Mn-decorated Σ3(111)/[11̄0] coherent twin GB in fcc-Cu, substitutional (Cu replaced), solute loading 3.01 atoms per nm² by r2SCAN + Landauer transport (remark: this method missed its lab check on pure metals' clean boundaries; the solute hardly binds there; the solute's site lies off the boundary plane; what a magnetic solute adds depends strongly on the functional; may not be converged) → specific resistance added to the clean boundary's 0.0927 fΩ m², specific resistance 0.118 fΩ m², mean electron reflection probability 11.6 %, Landauer conductance per area 0.9862 ×10¹⁵ S/m²
N-decorated Σ7(321)/[1̄11] STGB in bcc-Mo, interstitial solute, 1.08×10¹⁴ atoms/cm² by PBEsol + Landauer transport (remark: the same calculation in r2SCAN missed its lab check on pure metals' clean boundaries; may not be converged) → specific resistance added to the clean boundary's 0.018 fΩ m², specific resistance 0.756 fΩ m², mean electron reflection probability 48.2 %, Landauer conductance per area 0.6380 ×10¹⁵ S/m²